Simulation summary

At the r²SCAN level, Os2PaBa (Fm-3m) shows a crystallographic density D_x of 14.07 g/cm³, a cohesive energy per atom of 5.53 eV/atom and an electronic DOS g(E_F) of 0.593 per eV per atom.
At the r²SCAN level, MgPd2Sn (Fm-3m) shows a crystallographic density D_x of 8.85 g/cm³, a decomposition energy (negative if stable) of -19 meV atom⁻¹, a cohesive energy per atom of 3.96 eV/atom and an electronic DOS g(E_F) of 0.33 per eV per atom.
At the r²SCAN level, Ba2Cu3Si (P6/mmm) shows a crystallographic density D_x of 5.45 g/cm³, a decomposition energy (negative if stable) of 115 meV atom⁻¹, a cohesive energy per atom of 3.51 eV/atom and an electronic DOS g(E_F) of 0.53 per eV per atom.
According to r²SCAN, BaMo2As2 (I4/mmm) has a crystallographic density D_x of 7.15 g/cm³, a cohesive energy per atom of 4.43 eV/atom and an electronic DOS g(E_F) of 0.57 per eV per atom.
According to r²SCAN, Al4Ba (I4/mmm) has a crystallographic density D_x of 3.45 g/cm³, a decomposition energy (negative if stable) of -106 meV atom⁻¹, a cohesive energy per atom of 3.56 eV/atom and an electronic DOS g(E_F) of 0.23 per eV per atom. When it is measured, the density is 3.54 g/cm³ (X-ray density).
At the r²SCAN level, CaAl12O19 (P63/mmc) shows a crystallographic density D_x of 3.80 g/cm³, a decomposition energy (negative if stable) of 2 meV atom⁻¹ and a cohesive energy per atom of 6.41 eV/atom. As measured, CaAl12O19 (P63/mmc) has a density of 3.79 g/cm³.
At the r²SCAN level, GaTh2LaAs2 (Imm2) shows a crystallographic density D_x of 8.01 g/cm³, a cohesive energy per atom of 5.34 eV/atom and an electronic DOS g(E_F) of 0.339 per eV per atom.
At the r²SCAN level, ordered Mg0.5Zn0.5Pd (Fm-3m) shows a crystallographic density D_x of 8.56 g/cm³, a cohesive energy per atom of 3.50 eV/atom and an electronic DOS g(E_F) of 0.40 per eV per atom.
According to GGA-PBEsol, scheelite-type BaWO4 (I41/a) has a crystallographic density D_x of 6.49 g/cm³. In experiments on it, the density is 6.35 g/cm³ (tetragonal).
According to r2SCAN+rVV10, Bi2Hf3CsSb3 (P63/mmc) has a crystallographic density D_x of 8.48 g/cm³, a decomposition energy (negative if stable) of 146 meV atom⁻¹, a cohesive energy per atom of 4.23 eV/atom and an electronic DOS g(E_F) of 0.44 per eV per atom.
According to r2SCAN+rVV10, MgKH2F (P4/mmm) has a crystallographic density D_x of 2.24 g/cm³, a decomposition energy (negative if stable) of 20 meV atom⁻¹ and a cohesive energy per atom of 3.10 eV/atom.
According to r²SCAN, MgCoGe (P4/nmm) has a crystallographic density D_x of 5.71 g/cm³, a decomposition energy (negative if stable) of -1 meV atom⁻¹, a cohesive energy per atom of 3.64 eV/atom and an electronic DOS g(E_F) of 0.42 per eV per atom.
At the r²SCAN level, Ga2NiMg (Cmcm) shows a crystallographic density D_x of 6.06 g/cm³, a decomposition energy (negative if stable) of -11 meV atom⁻¹, a cohesive energy per atom of 3.35 eV/atom and an electronic DOS g(E_F) of 0.33 per eV per atom.
According to r2SCAN+rVV10, La4O4ICl3 (P4mm) has a crystallographic density D_x of 5.62 g/cm³, a decomposition energy (negative if stable) of 12 meV atom⁻¹ and a cohesive energy per atom of 6.26 eV/atom.
According to r²SCAN, CsCl-type nickel beryllide has a crystallographic density D_x of 6.48 g/cm³, a decomposition energy (negative if stable) of -81 meV atom⁻¹ and a cohesive energy per atom of 4.69 eV/atom. Experimentally, it has a density of 6.25 g/cm³ (B2).
According to GGA-PBE, SnAu2Th (Fm-3m) has a crystallographic density D_x of 13.22 g/cm³, a decomposition energy (negative if stable) of -58 meV atom⁻¹, a cohesive energy per atom of 4.54 eV/atom and an electronic DOS g(E_F) of 0.35 per eV per atom.